Calculated properties

tetragonal AlTiN2 [No. 141], P bound to the Al vacancy, P neighboring 3 N, after a single Ti hop from its own site to one normally held by Al, counting the energy to form the vacancy, P2 gas as P source, removed Al sent to its elemental reservoir by RPBE on rescaled r2SCAN geometries (remark: not checked against measurements) => solution energy (without zero-point energy) 3.59 eV, solution energy (with zero-point energy from r2SCAN) 3.64 eV
tetragonal iridium dioxide [No. 136], In at an interstitial site (In_i) by RPBE on r2SCAN geometries (remark: not checked against measurements) => solution energy (against bulk In) 4.54 eV
IrSi [Pnma], Mo on Ir's site, rich limits set by the pure elements or spontaneous vacancies, ignoring other compounds by r2SCAN (remark: not checked against measurements) => solution energy (Ir-rich, Mo from bulk Mo) 1.44 eV, solution energy (Si-rich, Mo from bulk Mo) -0.02 eV
HfN [Fm-3m], C trapped at a vacancy of N, C next to 6 Hf, including the vacancy's formation, C taken from CH4 with release of H2, removed N referred to the pure element by r2SCAN+rVV10 on rescaled r2SCAN geometries (remark: not checked against measurements) => solution energy (without zero-point energy) 2.41 eV, solution energy (with zero-point energy from r2SCAN) 1.86 eV
orthorhombic titanium disilicide [No. 70], Re at an interstitial site (Re_i) by optB86b-vdW on r2SCAN geometries (remark: not checked against measurements; it pushes an atom of Ti off its site) => solution energy (against bulk Re) 2.90 eV
cubic trimolybdenum silicide [No. 223], Pt incorporated on the Mo sublattice (Pt_Mo), chemical-potential range limited by precipitation of the pure elements or by vacancies forming spontaneously, without other compounds as competing phases by optB86b-vdW on r2SCAN geometries (remark: not checked against measurements) => solution energy (Mo-rich, Pt from bulk Pt) 1.24 eV, solution energy (Si-rich, Pt from bulk Pt) 0.84 eV
As2Se3 in non-crystalline form, one HF molecule, at the minimum-energy site of one simulation cell, centre 2.83 Å from the closest atom of the guest-free glass, closest contact H···Se = 2.12 Å by rev-vdW-DF2 on r2SCAN+rVV10 geometries (remark: not checked against measurements; a learned potential made the glass) => solution energy (from the free gas, negative if bound) -0.44 eV
Sc2O3 in non-crystalline form, one Ne atom, at the minimum-energy site of one simulation cell, centre 2.08 Å from the closest atom of the guest-free glass, closest contact Ne···O = 2.56 Å by r2SCAN+rVV10 (remark: not checked against measurements; a learned potential made the glass; bonds of the glass change) => solution energy (from the free gas, negative if bound) 0.28 eV, zero-point correction to the solution energy 0.03 eV
Sn atom inserted into amorphous Cu50Zr50, seeded in the largest open-volume sites and relaxed, site-averaged by r2SCAN (remark: not checked against measurements; a learned potential made the glass) => solution energy (against bulk Sn) -0.56 eV
In atom inserted into amorphous Ga2O3, in charge state +1, EF = (E_VBM + E_CBM)/2, averaged over the most favourable site per cell by HSE06 on r2SCAN geometries (remark: not checked against measurements; a learned potential made the glass; charge or spin leaves the guest in some cells; an electronic state is unsure) => solution energy (against a free In atom) -2.90 eV
orthorhombic titanium monosilicide [No. 62], Cu incorporated on the Si sublattice (Cu_Si), chemical-potential range limited by precipitation of the pure elements or by vacancies forming spontaneously, without other compounds as competing phases by RPBE on r2SCAN geometries (remark: not checked against measurements) => solution energy (Ti-rich, Cu from bulk Cu) -0.29 eV, solution energy (Si-rich, Cu from bulk Cu) 1.19 eV
Ni2Si [Pnma], Sc on Si's site, rich limits set by the pure elements or spontaneous vacancies, ignoring other compounds by r2SCAN (remark: not checked against measurements) => solution energy (Ni-rich, Sc from bulk Sc) -0.93 eV, solution energy (Si-rich, Sc from bulk Sc) 0.65 eV